r2SCAN gives the (100) surface of Zr3GaO (Cmcm) (3.5 Å film) a surface energy σ of 1.77 J/m2. PBEsol predicts that the (110) face of ZrHf4C5 (I4/m) (t_film = 15.5 Å) has a surface energy σ of 2.95 J/m2. r2SCAN predicts that the (10-10) face of TaCaN2 (R-3m) (t_film = 4.5 Å) has a surface energy σ of 2.64 J/m2. LDA gives the (110) face of Pt5Fe (P4/mmm) (t_film = 7.7 Å) (remark: doubtful: it includes the strain energy of another functional's geometry) a surface energy σ of 2.69 J/m2.